Simulation summary

With r²SCAN+rVV10, we obtain for a Cs₂Au₃Bi₅(321) slab in Ibam a γ_surf of 0.4 J/m2.
Calculations on an Y₃Cu₄Si₄(011) slab in Immm with r²SCAN yield a γ_surf of 1.6 J/m2.
With r²SCAN, we obtain for the (110) surface of Sr2Bi in I4/mmm (remark: perhaps lowered by a distortion) a γ_surf of 0.4 J/m2.
Calculations on a D022 VNi₃(111) slab (non-spin-polarized) with r²SCAN yield a γ_surf of 2.8 J/m2.
With r²SCAN, we obtain for an Al₂Te₃(111) slab in Cc (remark: may be polar) a γ_surf of 0.4 J/m2.
Calculations on a TaOsB(211) slab in Pmma with r²SCAN+rVV10 yield a γ_surf of 3.4 J/m2.
With r²SCAN+rVV10, we obtain for a C₂SO₄F₄(102̄) slab in P2₁/c a γ_surf of 0.1 J/m2.
Calculations on an Ag₂GaTe₃(021) slab in Cc with r²SCAN+rVV10 yield a γ_surf of 0.4 J/m2.
Calculations on an AgZn₂GaS₄(110) slab in I4̄2m with r²SCAN yield a γ_surf of 0.5 J/m2.
Calculations on a Ba₂YPaO₆(111) slab in Fm3̄m with r²SCAN (remark: perhaps lowered by a distortion) yield a γ_surf of 1.3 J/m2.
With r²SCAN, we obtain for a LiSbO₃(012) slab in Pnna a γ_surf of 1.3 J/m2.
With r²SCAN+rVV10, we obtain for the (213) surface of K3VSe4 in I-42m (remark: perhaps lowered by a distortion) a γ_surf of 0.1 J/m2.